titanium orthosilicate (TiSiO4) in P-3m1, trigonal was studied in GGA-PBE, where its ΔHf equals -2.86 eV per atom.